First-principles data

crystal; space group; case; method; remark; highest phonon wavenumber at q = 0 (without LO–TO splitting) [cm-1]
magnesium iodide; R-3m, no. 166; (0001) in-plane biaxial strain of +1.5%; PET-OMat-S+D3(BJ) (machine-learned potential); without LO-TO splitting; 258
B2 MgAg; Pm-3m, no. 221; (111) in-plane biaxial strain of +1.5%; DFT (r2SCAN); without LO-TO splitting; 209